Computed values

Within vdW-DF-C09, SrCaTiSnO₆ (Pmmm, No. 47) (remark: doubtful: the cell and its end members may not have kept one structure) is found to have a mixing energy relative to Sr₂TiSnO₆ and Ca₂TiSnO₆ in the P4/mmm structure of 1.182 meV atom⁻¹.